First-principles data

crystal, space group, method, remark, formation enthalpy [eV atom⁻¹]
MgAl2TiO6, P4/mmm, GGA-PBE, doubtful: it includes the strain energy of another functional's geometry, -2.29
Hf2Sn2S7Te, Cm, PET-OMAD-S (machine-learned potential), -, -0.89
Be3ZnO3Se, Pm, SevenNet-0 (machine-learned potential), -, -1.79
MgCuFeF6, P321, PBE+U, -, -2.69
LaTiGe, P4/nmm, MACE-MPA-0 (machine-learned potential), -, -0.64
InSc3O6, Cm, DFT-LDA, -, -3.37
CoPtMnNi, P4mm, SCAN, doubtful: it includes the strain energy of another functional's geometry, -0.17
PdNiIn2Sn4, P-3m1, vdW-DF-C09, -, -0.16
Mg2FeIr5B2, P4/mbm, GGA-PBE, -, -0.42
Mg2SeTe, Pmn21, GGA-PBEsol, -, -1.01
Sr2SnTiO6, P4/mmm, WC, doubtful: it includes the strain energy of another functional's geometry, -2.84
NbW2Si6, C222, RPBE, doubtful: it includes the strain energy of another functional's geometry, -0.33